Simulation summary

Within HSE06, a fluorine interstitial neighboring nitrogen substituting for oxygen (F_i–N_O) in quartz (SiO2) (P3221, no. 154) (charge +1, spin 1/2, about C1 symmetry, nucleus: F with 1 N at 1.33 Å, part of the defect, 1.33 Å from the atom with the most spin) (remark: in a test radical the isotropic part was over 25% off the all-electron value) is found to have a smallest-magnitude principal value of the ¹⁹F hyperfine tensor of -139 MHz, a ¹⁹F principal hyperfine coupling constant (intermediate in magnitude) of -186 MHz, a ¹⁹F principal hyperfine coupling constant (largest in magnitude) of 855 MHz and a core contribution to the ¹⁹F Fermi-contact hyperfine coupling of -215 MHz.